Computed values

Calculations on YTi2Ga2 in I4/mmm with r2SCAN yield a main component Vzz of the EFG tensor at Y of -2.44 ×10²¹ V/m², an asymmetry parameter η of the Y EFG tensor of 0.00, a main component Vzz of the EFG tensor at Ti of -1.45 ×10²¹ V/m², an asymmetry parameter η of the Ti EFG tensor of 0.00, an abs(CQ) for Ti of 8.69 MHz and a highest nuclear quadrupole resonance frequency of titanium of 1.86 MHz. With r²SCAN+rVV10, we obtain for La7Fe2Bi3 in Cmmm, no. 65 a main component Vzz of the EFG tensor at Fe of -3.27 ×10²¹ V/m² and an asymmetry parameter η of the Fe EFG tensor of 0.87. With r2SCAN, we obtain for La3Pd2Zn2Ge4 in Immm, no. 71 a main component Vzz of the EFG tensor at Pd of 16.5 ×10²¹ V/m², an asymmetry parameter η of the Pd EFG tensor of 0.09, an abs(CQ) for Pd of 263 MHz, a highest nuclear quadrupole resonance frequency of palladium of 78.9 MHz, a main component Vzz of the EFG tensor at Zn of -2.84 ×10²¹ V/m² and an asymmetry parameter η of the Zn EFG tensor of 0.46. With r2SCAN, we obtain for La2NiRu2 in Immm a main component Vzz of the EFG tensor at La of -11.2 ×10²¹ V/m², an asymmetry parameter η of the La EFG tensor of 0.76, an abs(CQ) for La of 55.8 MHz, a highest nuclear quadrupole resonance frequency of lanthanum of 11.2 MHz, a main component Vzz of the EFG tensor at Ni of 3.27 ×10²¹ V/m² and an asymmetry parameter η of the Ni EFG tensor of 0.76. Calculations on Co2NiGa4 in I4/mmm with r2SCAN yield a main component Vzz of the EFG tensor at Co of 2.49 ×10²¹ V/m², an asymmetry parameter η of the Co EFG tensor of 0.75, an abs(CQ) for Co of 25.3 MHz, a highest nuclear quadrupole resonance frequency of cobalt of 5.09 MHz, a main component Vzz of the EFG tensor at Ni of 2.06 ×10²¹ V/m² and an asymmetry parameter η of the Ni EFG tensor of 0.00. Calculations on Ca2MgAu3 in P-3m1 with r2SCAN yield a main component Vzz of the EFG tensor at Mg of -0.41 ×10²¹ V/m², an asymmetry parameter η of the Mg EFG tensor of 0.00, an abs(CQ) for Mg of 1.97 MHz and a highest nuclear quadrupole resonance frequency of magnesium of 0.590 MHz. Calculations on K6U5O15(AsO4)2 in P21/c with r2SCAN yield a main component Vzz of the EFG tensor at As of 8.85 ×10²¹ V/m², an asymmetry parameter η of the As EFG tensor of 0.93, an abs(CQ) for As of 66.6 MHz and a highest nuclear quadrupole resonance frequency of arsenic of 37.8 MHz. Calculations on Fr2YbCl4 in I4/mmm with r²SCAN+rVV10 yield a main component Vzz of the EFG tensor at Fr of -3.81 ×10²¹ V/m² and an asymmetry parameter η of the Fr EFG tensor of 0.00. Calculations on SrCa19 in P4/mmm, no. 123 with r2SCAN yield a main component Vzz of the EFG tensor at Sr of 0.20 ×10²¹ V/m², an asymmetry parameter η of the Sr EFG tensor of 0.00, an abs(CQ) for Sr of 1.49 MHz and a highest nuclear quadrupole resonance frequency of strontium of 0.248 MHz. With r2SCAN, we obtain for Sc3RuGa2AlGe2 in Amm2, no. 38 a main component Vzz of the EFG tensor at Ru of 2.08 ×10²¹ V/m², an asymmetry parameter η of the Ru EFG tensor of 0.94, an abs(CQ) for Ru of 23.1 MHz, a highest nuclear quadrupole resonance frequency of ruthenium of 6.17 MHz, a main component Vzz of the EFG tensor at Ga of -10.3 ×10²¹ V/m² and an asymmetry parameter η of the Ga EFG tensor of 0.46. With r²SCAN+rVV10, we obtain for Cs2PtCl4F2 in I4/mmm, no. 139 a main component Vzz of the EFG tensor at Cs of -4.54 ×10²¹ V/m², an asymmetry parameter η of the Cs EFG tensor of 0.00, an abs(CQ) for Cs of 0.377 MHz, a highest nuclear quadrupole resonance frequency of cesium of 0.081 MHz, a main component Vzz of the EFG tensor at Cl of 26.2 ×10²¹ V/m² and an asymmetry parameter η of the Cl EFG tensor of 0.09. Calculations on CsPuSeF2 in Cmcm with r²SCAN+rVV10 yield a main component Vzz of the EFG tensor at F of 2.36 ×10²¹ V/m² and an asymmetry parameter η of the F EFG tensor of 0.02. With r2SCAN, we obtain for Na2ZrGeSe4 in P2/m, no. 10 a main component Vzz of the EFG tensor at Zr of -6.02 ×10²¹ V/m², an asymmetry parameter η of the Zr EFG tensor of 0.10, an abs(CQ) for Zr of 25.6 MHz, a highest nuclear quadrupole resonance frequency of zirconium of 7.67 MHz, a main component Vzz of the EFG tensor at Ge of 1.79 ×10²¹ V/m² and an asymmetry parameter η of the Ge EFG tensor of 0.01. With r2SCAN, we obtain for LaMg3Cu in P21/m, no. 11 a main component Vzz of the EFG tensor at La of -2.54 ×10²¹ V/m², an asymmetry parameter η of the La EFG tensor of 0.90, an abs(CQ) for La of 12.6 MHz, a highest nuclear quadrupole resonance frequency of lanthanum of 2.47 MHz, a main component Vzz of the EFG tensor at Cu of 2.88 ×10²¹ V/m² and an asymmetry parameter η of the Cu EFG tensor of 0.92. Calculations on Ti4NSe5 in C2/m, no. 12 with r2SCAN yield a main component Vzz of the EFG tensor at N of -2.36 ×10²¹ V/m², an asymmetry parameter η of the N EFG tensor of 0.21, an abs(CQ) for N of 1.17 MHz and a highest nuclear quadrupole resonance frequency of nitrogen of 0.939 MHz. Calculations on CaNbRu in P4/nmm, no. 129 with r2SCAN yield a main component Vzz of the EFG tensor at Ca of -0.35 ×10²¹ V/m², an asymmetry parameter η of the Ca EFG tensor of 0.00, an abs(CQ) for Ca of 0.344 MHz, a highest nuclear quadrupole resonance frequency of calcium of 0.074 MHz, a main component Vzz of the EFG tensor at Nb of 7.47 ×10²¹ V/m² and an asymmetry parameter η of the Nb EFG tensor of 0.00.